First-principles data

the gas-phase formation of TaCl$_{2}$I$_{3}$ and CH$_{4}$ from Ta(CH$_{3}$)Cl$_{2}$I$_{2}$ and HI by protonolysis was studied in PW6B95-D3(BJ)//ωB97X-D3(BJ) (remark: the same calculation in ωB97M-V missed its lab check on transition metals' reaction enthalpies), where its reaction enthalpy at 298 K equals -133.5 kJ/mol.
Within LAK on r2SCAN geometries, AlAs (F-43m) with 6.25% of the As atoms replaced by Se (1.4×10²¹ cm⁻³) (periodically repeated neutral dopants, lattice constants fixed at the undoped r2SCAN values, no SOC) (remark: not checked against measurements) is found to have a number of free electrons per dopant of 1.